{"compound": "WBr4 + GeH3Br abstraction channel of the gas-phase WBr5 + GeH3 reaction", "method": "PBE0-D3(BJ)//ωB97X-D3(BJ)", "remark": "the same calculation in ωB97M-V missed its lab check on transition metals' reaction enthalpies; strong spin-orbit coupling is left out", "reaction enthalpy at 298 K [kJ/mol]": -164.3}
{"compound": "gas-phase ligand exchange Mo((CH3)3CN)2(N(CH3)2)2 + SiH2Cl2 → Mo((CH3)3CN)2(N(CH3)2)Cl + SiH2ClN(CH3)2", "method": "ωB97M-V//ωB97X-D3(BJ)", "remark": "not checked against measurements", "reaction enthalpy at 298 K [kJ/mol]": -56.6, "Gibbs energy of reaction at 100 °C and 1 bar [kJ/mol]": -58.1, "Gibbs energy of reaction at 200 °C and 1 bar [kJ/mol]": -58.7, "Gibbs energy of reaction at 300 °C and 1 bar [kJ/mol]": -59.2, "Gibbs energy of reaction at 400 °C and 1 bar [kJ/mol]": -59.7}
{"compound": "the gas-phase ligand exchange NiHCl + BH3 → NiH2 + BH2Cl", "method": "CCSD(T)//ωB97X-D3(BJ)", "remark": "not checked against measurements; a large T1 diagnostic; a ground state's spin is unsure", "reaction enthalpy at 298 K [kJ/mol]": 57.5}
{"compound": "the gas-phase ligand exchange WO(CH3)3Cl + Al(CH3)3 → WO(CH3)4 + Al(CH3)2Cl", "method": "r2SCAN-D4//ωB97X-D3(BJ)", "remark": "not checked against measurements", "reaction enthalpy at 298 K [kJ/mol]": -1.4}
{"compound": "gas-phase reaction GaClF2 + HCl → GaCl2F + HF", "method": "PBE0-D3(BJ)//ωB97X-D3(BJ)", "reaction enthalpy at 298 K [kJ/mol]": -35.1}
{"compound": "gas-phase reaction Pt(CH2CHCH2)2 + HBr → Pt(CH2CHCH2)Br + CH3CHCH2", "method": "CCSD(T)//ωB97X-D3(BJ)", "remark": "the same calculation in ωB97M-V missed its lab check on transition metals' reaction enthalpies", "reaction enthalpy at 298 K [kJ/mol]": -38.6}
{"compound": "ligand redistribution Co(CH2CHCH2)(CO)3(g) + BCl3(g) → CoCl(CO)3(g) + BCl2CH2CHCH2(g)", "method": "CCSD(T)//ωB97X-D3(BJ)", "remark": "not checked against measurements; a large T1 diagnostic", "reaction enthalpy at 298 K [kJ/mol]": 59.4}
{"compound": "gas-phase abstraction reaction of O atoms with SiH3N(CH3)2 to give SiH3N(CH2)(CH3) and OH", "method": "r2SCAN-D4//ωB97X-D3(BJ)", "reaction enthalpy at 298 K [kJ/mol]": -70.1}
{"compound": "the gas-phase oxidative addition Ir(MeCp) + Cl2 → Ir(MeCp)Cl2", "method": "CCSD(T)//ωB97X-D3(BJ)", "remark": "the same calculation in ωB97M-V missed its lab check on transition metals' reaction enthalpies; strong spin-orbit coupling is left out", "reaction enthalpy at 298 K [kJ/mol]": -607.1}
{"compound": "the gas-phase oxidative addition Co(CH2CHCH2)(CO)2 + NH3 → CoH(CH2CHCH2)(NH2)(CO)2", "method": "r2SCAN-D4//ωB97X-D3(BJ)", "remark": "the same calculation in ωB97M-V missed its lab check on transition metals' reaction enthalpies; a species has a lower, rearranged form; the path may end in a higher isomer of the product", "reaction enthalpy at 298 K [kJ/mol]": 82.4}
{"compound": "reaction WOF4(g) + Si2Cl6(g) → WO(SiCl3)F3(g) + SiCl3F(g)", "method": "ωB97M-V//ωB97X-D3(BJ)", "remark": "not checked against measurements", "reaction enthalpy at 298 K [kJ/mol]": -17.3, "Gibbs energy of reaction at 100 °C and 1 bar [kJ/mol]": -24.4, "Gibbs energy of reaction at 200 °C and 1 bar [kJ/mol]": -26.5, "Gibbs energy of reaction at 300 °C and 1 bar [kJ/mol]": -28.7, "Gibbs energy of reaction at 400 °C and 1 bar [kJ/mol]": -30.8}
{"compound": "ligand exchange between W(CH3)6 and SiH3N(CH3)2 to give W(N(CH3)2)(CH3)5 and SiH3CH3 in the gas phase", "method": "PW6B95-D3(BJ)//ωB97X-D3(BJ) (ωB97X-V for some structures)", "remark": "not checked against measurements", "reaction enthalpy at 298 K [kJ/mol]": -69.4}
{"compound": "gas-phase protolysis Pt(CH3)(NH2)(cod) + NH3 → Pt(NH2)2(cod) + CH4", "system": "cod: 1,5-cyclooctadiene", "method": "PBE0-D3(BJ)//ωB97X-D3(BJ)", "remark": "the same calculation in ωB97M-V missed its lab check on transition metals' reaction enthalpies", "reaction enthalpy at 298 K [kJ/mol]": -1.5}
{"compound": "gas-phase ligand exchange Rh(C2H4)2(acac) + Si2H6 → RhH(C2H4)2 + CH3C(O)CHC(CH3)OSiH2SiH3", "system": "acac: acetylacetonate", "method": "PBE0-D3(BJ)//ωB97X-D3(BJ)", "remark": "not checked against measurements", "reaction enthalpy at 298 K [kJ/mol]": 97.0}
{"compound": "the gas-phase ligand exchange GaH(CH3)2 + SiH4 → GaH2(CH3) + SiH3CH3", "method": "PBE0-D3(BJ)//ωB97X-D3(BJ)", "remark": "not checked against measurements", "reaction enthalpy at 298 K [kJ/mol]": -8.9}
{"compound": "gas-phase reaction of RhCl(PF3) with CH3OH giving the oxidative-addition product RhH(CH3O)Cl(PF3)", "method": "ωB97M-V//ωB97X-D3(BJ)", "remark": "this method missed its lab check on transition metals' reaction enthalpies", "reaction enthalpy at 298 K [kJ/mol]": -26.3, "Gibbs energy of reaction at 100 °C and 1 bar [kJ/mol]": 37.2, "Gibbs energy of reaction at 200 °C and 1 bar [kJ/mol]": 54.6, "Gibbs energy of reaction at 300 °C and 1 bar [kJ/mol]": 71.7, "Gibbs energy of reaction at 400 °C and 1 bar [kJ/mol]": 88.8}
{"compound": "gas-phase protolysis Ru(EtCp)(dmpd) + HI → Ru(dmpd)I + EtCpH", "system": "EtCpH: 1-ethylcyclopentadiene, dmpd: 2,4-dimethylpentadienyl", "method": "ωB97M-V//ωB97X-D3(BJ)", "remark": "this method missed its lab check on transition metals' reaction enthalpies", "reaction enthalpy at 298 K [kJ/mol]": 135.2, "Gibbs energy of reaction at 100 °C and 1 bar [kJ/mol]": 113.1, "Gibbs energy of reaction at 200 °C and 1 bar [kJ/mol]": 107.6, "Gibbs energy of reaction at 300 °C and 1 bar [kJ/mol]": 102.4, "Gibbs energy of reaction at 400 °C and 1 bar [kJ/mol]": 97.4}
{"compound": "gas-phase reaction of MoCl4 with GeH4 giving the oxidative-addition product MoH(GeH3)Cl4", "method": "PBE0-D3(BJ)//ωB97X-D3(BJ)", "remark": "the same calculation in ωB97M-V missed its lab check on transition metals' reaction enthalpies", "reaction enthalpy at 298 K [kJ/mol]": 113.5}
{"compound": "gas-phase reaction Ta(N(CH3)2)5 + SiH3OH → Ta(N(CH3)2)4(OSiH3) + HN(CH3)2", "system": "second reactant: a molecular model of a lone silanol, in its smallest model; surface modeled: silica", "method": "r2SCAN-D4//ωB97X-D3(BJ)", "remark": "not checked against measurements", "reaction enthalpy at 298 K [kJ/mol]": -82.1}
{"compound": "the gas-phase insertion WOF4 + SiHCl → WO(SiHClF)F3", "method": "PW6B95-D3(BJ)//ωB97X-D3(BJ)", "remark": "the same calculation in ωB97M-V missed its lab check on transition metals' reaction enthalpies", "reaction enthalpy at 298 K [kJ/mol]": -194.4}
{"compound": "gas-phase reaction Hf(N(CH3)2)3Cp + cyclo[NHSiH2NHSiH2] → Hf(NHSiH2NHSiH2N(CH3)2)(N(CH3)2)2Cp", "system": "second reactant: a molecular model of a silazane ring of two Si; surface modeled: silicon nitride", "method": "PW6B95-D3(BJ)//ωB97X-D3(BJ)", "remark": "not checked against measurements; a structure keeps a stray imaginary mode", "reaction enthalpy at 298 K [kJ/mol]": -123.2}
{"compound": "gas-phase silylation reaction Sb(N(CH3)2)3 + SiH4 → Sb(N(CH3)2)2(SiH3) + HN(CH3)2", "method": "PBE0-D3(BJ)//ωB97X-D3(BJ)", "remark": "not checked against measurements", "reaction enthalpy at 298 K [kJ/mol]": -7.7}
{"compound": "insertion Ta(CH3)3Cl2(g) + SiCl2(g) → Ta(SiCl2CH3)(CH3)2Cl2(g)", "method": "ωB97M-V//ωB97X-D3(BJ)", "remark": "this method missed its lab check on transition metals' reaction enthalpies", "reaction enthalpy at 298 K [kJ/mol]": -157.9, "Gibbs energy of reaction at 100 °C and 1 bar [kJ/mol]": -94.2, "Gibbs energy of reaction at 200 °C and 1 bar [kJ/mol]": -77.0, "Gibbs energy of reaction at 300 °C and 1 bar [kJ/mol]": -60.0, "Gibbs energy of reaction at 400 °C and 1 bar [kJ/mol]": -43.2}
{"compound": "gas-phase oxidative addition TaHCp2 + PH3 → TaH2(PH2)Cp2", "method": "PBE0-D3(BJ)//ωB97X-D3(BJ)", "remark": "the same calculation in ωB97M-V missed its lab check on transition metals' reaction enthalpies; strong spin-orbit coupling is left out", "reaction enthalpy at 298 K [kJ/mol]": -143.2}